| crystal | system | functional | remark | +2/+1 trap level above the valence band edge of 4H-SiC [eV] | ε(+2/+1) relative to the conduction band minimum of 4H-SiC, measured downward [eV] | +2/+1 trap level above the valence band edge of amorphous SiO$_{2}$ [eV] | E$_{C}$ − E$_{t}$ (+2/+1, a-SiO$_{2}$) [eV] | +1/0 trap level above the valence band edge of 4H-SiC [eV] | ε(+1/0) relative to the conduction band minimum of 4H-SiC, measured downward [eV] |
|---|---|---|---|---|---|---|---|---|---|
| a Si vacancy near the interface of SiO2 on 4H-SiC(1-100) | 0.2 Å into the 4H-SiC from interface 2, at a site bonded to 3 C + 1 O | HSE06 | one site in one model; the defect moves or rebonds away from this site; this method missed its lab check | 1.08 | 2.05 | 3.58 | 3.89 | 1.74 | 1.40 |